{"formula": "GdZnAsO", "sg": "P4/nmm", "xc": "r2SCAN", "rms displacement at 298 K (Gd, c) [Å]": 0.083, "rms displacement at 298 K (Gd, perpendicular to c) [Å]": 0.076, "rms displacement at 298 K (Zn, c) [Å]": 0.119, "rms displacement at 298 K (Zn, perpendicular to c) [Å]": 0.100, "rms displacement at 298 K (As, c) [Å]": 0.091, "rms displacement at 298 K (As, perpendicular to c) [Å]": 0.094}
{"formula": "BaPt2P3", "sg": "P2_1/c", "xc": "r2SCAN", "rms displacement at 298 K (Ba, a) [Å]": 0.118, "rms displacement at 298 K (Ba, b) [Å]": 0.180, "rms displacement at 298 K (Ba, c) [Å]": 0.112, "rms displacement at 298 K (Pt, a) [Å]": 0.084, "rms displacement at 298 K (Pt, b) [Å]": 0.076, "rms displacement at 298 K (Pt, c) [Å]": 0.093}
{"formula": "goethite (FeO(OH))", "sg": "Pnma", "xc": "r2SCAN+U", "rms displacement at 298 K (H, a) [Å]": 0.149, "rms displacement at 298 K (H, b) [Å]": 0.152, "rms displacement at 298 K (H, c) [Å]": 0.103}
{"formula": "Ni2PtS6", "sg": "C2/m", "xc": "r2SCAN+rVV10", "rms displacement at 298 K (S, a) [Å]": 0.097, "rms displacement at 298 K (S, b) [Å]": 0.082, "rms displacement at 298 K (S, c) [Å]": 0.090}
{"formula": "SrMg2Bi2", "sg": "P-3m1", "xc": "r2SCAN+rVV10", "rms displacement at 298 K (Sr, c) [Å]": 0.111, "rms displacement at 298 K (Sr, perpendicular to c) [Å]": 0.113, "rms displacement at 298 K (Mg, c) [Å]": 0.116, "rms displacement at 298 K (Mg, perpendicular to c) [Å]": 0.118, "rms displacement at 298 K (Bi, c) [Å]": 0.102, "rms displacement at 298 K (Bi, perpendicular to c) [Å]": 0.101}
{"formula": "BiAlTeO6", "sg": "P-31c", "xc": "r2SCAN", "rms displacement at 298 K (O, c) [Å]": 0.084, "rms displacement at 298 K (O, perpendicular to c) [Å]": 0.076}
{"formula": "LaCrSe3", "sg": "Pnma", "xc": "r2SCAN", "rms displacement at 298 K (Se, a) [Å]": 0.085, "rms displacement at 298 K (Se, b) [Å]": 0.081, "rms displacement at 298 K (Se, c) [Å]": 0.084}
{"formula": "Nb2PtSe2S4", "sg": "C2/m", "xc": "r2SCAN+rVV10", "rms displacement at 298 K (Pt, a) [Å]": 0.098, "rms displacement at 298 K (Pt, b) [Å]": 0.102, "rms displacement at 298 K (Pt, c) [Å]": 0.086, "rms displacement at 298 K (Nb, a) [Å]": 0.094, "rms displacement at 298 K (Nb, b) [Å]": 0.073, "rms displacement at 298 K (Nb, c) [Å]": 0.081}
{"formula": "Sr3W2O9", "sg": "C2/c", "xc": "r2SCAN", "rms displacement at 298 K (Sr, a) [Å]": 0.091, "rms displacement at 298 K (Sr, b) [Å]": 0.091, "rms displacement at 298 K (Sr, c) [Å]": 0.099, "rms displacement at 298 K (W, a) [Å]": 0.063, "rms displacement at 298 K (W, b) [Å]": 0.065, "rms displacement at 298 K (W, c) [Å]": 0.060}
{"formula": "Cs3LaY2S6", "sg": "C2/m", "xc": "r2SCAN+rVV10", "rms displacement at 298 K (Y, a) [Å]": 0.086, "rms displacement at 298 K (Y, b) [Å]": 0.086, "rms displacement at 298 K (Y, c) [Å]": 0.095, "rms displacement at 298 K (S, a) [Å]": 0.097, "rms displacement at 298 K (S, b) [Å]": 0.097, "rms displacement at 298 K (S, c) [Å]": 0.098}
{"formula": "Li2NbO3", "sg": "C2/m", "xc": "r2SCAN", "rms displacement at 298 K (O, a) [Å]": 0.079, "rms displacement at 298 K (O, b) [Å]": 0.077, "rms displacement at 298 K (O, c) [Å]": 0.079}
{"formula": "BiMg2FeO6", "sg": "R3", "xc": "r2SCAN+U", "rms displacement at 298 K (O, c) [Å]": 0.076, "rms displacement at 298 K (O, perpendicular to c) [Å]": 0.071}